When SnGa₄Au₃Ca₂ (No. 115) is calculated with r2SCAN (remark: metallic, and in good metals electrons carry most of the heat), the Pugh's ratio B/G is 3.57, the longitudinal acoustic velocity is 3.54 km/s, the transverse acoustic velocity is 1.60 km/s, the average acoustic velocity is 1.80 km/s, the Debye temperature θ_D is 195 K and the minimum lattice contribution to the thermal conductivity is 0.49 W m-1 K-1. We ran r2SCAN+U on BaCuFeCmO₅ (No. 99) and found that its atomic volume is 13.3 Å3/atom. We ran r2SCAN+rVV10 on C16H14ClNO4 (P-1) and found that its magnitude of e²qQ/h at the Cl site is 70.0 MHz and its highest-frequency Cl NQR line is 35.4 MHz. We ran r2SCAN on AlPtNi₄ (No. 12) and found that its mean Bader basin volume V_Bader of Ni is 11.6 Å3, its mean Bader basin volume V_Bader of Pt is 19.3 Å3 and its mean Bader basin volume V_Bader of Al is 5.0 Å3. We ran r2SCAN+rVV10 on Bi₂Au₂EuCa (No. 156) and found that its centre of gravity of the occupied Bi 6s states with respect to the Fermi energy is -11.83 eV, its Bi 6p orbital occupancy per atom is 3.9 and its centre of gravity of the occupied Bi 6p states with respect to the Fermi energy is -3.31 eV. We ran r2SCAN on Al₆NbTi (No. 123) and found that its CIELAB lightness L* is 78, its CIELAB a* is -2, its b* value is -3 and its CIELAB chroma is 4. When LiCrS2 (P-3m1) is calculated with r2SCAN, the electron mass m* in the basal (ab) plane is 1.1 m_0 and the electron effective mass along the c axis is 4.1 m_0. When Hf2CuAl (Amm2) is calculated with r2SCAN, the Hf 5d orbital occupancy per atom is 3.1, the centre of gravity of the occupied Hf 5d states with respect to the Fermi energy is -1.76 eV, the Cu 3d orbital occupancy per atom is 9.6, the centre of gravity of the occupied Cu 3d states with respect to the Fermi energy is -3.45 eV, the Al 3p orbital occupancy per atom is 2.5 and the centre of gravity of the occupied Al 3p states with respect to the Fermi energy is -2.61 eV. When WCaN₃ (No. 12) is calculated with r2SCAN, the average net Bader charge per Ca atom is 1.54 e, the average net Bader charge per W atom is 2.49 e and the average net Bader charge per N atom is -1.34 e. When SnSr₂Ge₂ (No. 127) is calculated with r2SCAN, the real part of the relative permittivity at 633 nm is -0.33 and the ε_2 at 633 nm is 20. We ran r2SCAN on CeAuAl (Pnma) and found that its Ce 5d orbital occupancy per atom is 2.2, its centre of gravity of the occupied Ce 5d states with respect to the Fermi energy is -2.38 eV, its Ce 4f orbital occupancy per atom is 1.2, its centre of gravity of the occupied Ce 4f states with respect to the Fermi energy is -0.34 eV, its Au 5d orbital occupancy per atom is 9.5 and its centre of gravity of the occupied Au 5d states with respect to the Fermi energy is -5.22 eV. We ran r2SCAN on BeNaAs (No. 194) and found that its magnitude of e²qQ/h at the Be site is 1.20 MHz, its highest-frequency Be NQR line is 0.598 MHz, its principal EFG component V_zz at the As site is 6.28 ×10²¹ V/m², its asymmetry parameter η of the As EFG tensor is 0.00, its magnitude of e²qQ/h at the As site is 47.2 MHz and its highest-frequency As NQR line is 23.6 MHz. When ZnAu₆Sb (No. 123) is calculated with r2SCAN, the atomic volume is 18.2 Å3/atom. When IrRbS₂ (No. 160) is calculated with r2SCAN, the electron band mass is 0.47 m_0. When C₂₁H₁₅FO₂S (No. 4) is calculated with r2SCAN+rVV10, the calculated direct band gap is 2.98 eV. We ran r2SCAN on Mo₄W₄V (No. 69) and found that its N(E_F) is 0.39 per eV per atom.